Calculations on Ca2MgNpN4 (space group I4/mmm) with DFT (r2SCAN) yield a mean atomic volume of 13.8 Å^3/atom.

Calculations on Ga2NiPt (space group C2/m) with DFT (r2SCAN) yield a mean atomic volume of 14.8 Å^3/atom.

With r²SCAN+rVV10, we obtain for C7H11NO7 (space group P21) a mean atomic volume of 8.4 Å^3/atom.

Calculations on AuCuY (space group P-6m2) with DFT (r2SCAN) yield a mean atomic volume of 20.0 Å^3/atom.